Simulation summary

Nb5Ru [Cmmm, orthorhombic] by r2SCAN meta-GGA -> G-modulus 62 GPa, elastic modulus (E) 168 GPa
Zn3Se2S [Cc], neutral Zn vacancy, Zn-rich by r2SCAN meta-GGA -> formation energy 3.92 eV
La3SiO2N3 [Fmm2, orthorhombic] by r2SCAN meta-GGA -> volume 14.3 A^3/atom
Cd2Sb2O7 [Imma], neutral O vacancy, O-rich by r2SCAN meta-GGA -> formation energy 3.33 eV
Ho2RhCu [P2_1/m, monoclinic] by r2SCAN+rVV10 -> mean E_vac for a set of vacancies 1.44 eV
Mg5Ag3 [I4/mcm, tetragonal], (211) face by r2SCAN meta-GGA -> WF 3.61 eV
Mg8Sn [I4/mmm], (411) surface by r2SCAN meta-GGA -> WF 3.72 eV
SrCdO2 [Pnma, orthorhombic] by r2SCAN meta-GGA -> magnetic moment 0.00 μB per atom